{"formula": "monoclinic HfO2", "sg": "P21/c", "case": "Mn on Hf's site, net spin 4 μB at charge +1 and 3 μB at charge 0", "xc": "r2SCAN meta-GGA", "remark": "the spin is unsure; one charge would lose its carrier to a band; such values missed their lab check", "effective phonon energy (charge +1, along the +1/0 configuration coordinate) [meV]": 24, "relaxation energy (charge 0, from the geometry of charge +1) [eV]": 0.89, "Huang Rhys factor (charge 0, from the geometry of charge +1)": 22, "effective phonon energy (charge 0, along the +1/0 configuration coordinate) [meV]": 32, "emission width at 0 K (electron capture at charge +1) [eV]": 0.52}